Calculated properties

Formula; Space group; Theory; Remark; ΔEf [eV per atom]; experiment
CuAgB₂O₄; C2; RPA@r²SCAN; -; -1.7; -
Au₄Al₃; I4/mmm; vdW-DF-cx; doubtful: it includes the strain energy of another functional's geometry; -0.4; -
SrGaTaSe₅; C2/c; WC; doubtful: it includes the strain energy of another functional's geometry; -0.9; -
B₄As₃P; Cm; r2SCAN; -; -0.2; -
ZnSnO3; Pnma; r²SCAN+D3(BJ); doubtful: it includes the strain energy of another functional's geometry; -1.7; -
ScZrV₂P₂; I4mm; LDA; doubtful: it includes the strain energy of another functional's geometry; -1.2; -
AuPd₂Zn; I4/mmm; optB88-vdW; -; -0.3; -
HfIr₂Zn; Fm-3m; rVV10; -; -0.7; -
Mg₃CdS₄; R-3m; PBEsol+D3(BJ); -; -1.5; -
SrMg₂Zn₂; C2/m; PBEsol; -; -0.1; -
corundum-type Mn₂O₃; R-3c; r2SCAN; -; -2.0; Mn2O3 (bixbyite, Ia-3): formation enthalpy = -959 kJ/mol (298 K)
Zn₄S₂SeTe; I-42m; vdW-DF3-opt2; -; -0.7; -
Nb₄SeS₃; P-6m2; PBEsol; -; -1.0; -
MgZnAl; Cmcm; HSE06; doubtful: it includes the strain energy of another functional's geometry; 0.0; -
Ge₃Sn₃C₂; R3m; BEEF-vdW; -; 0.5; -
TiNbMoSi₅; P4/mmm; r2SCAN; -; 0.1; -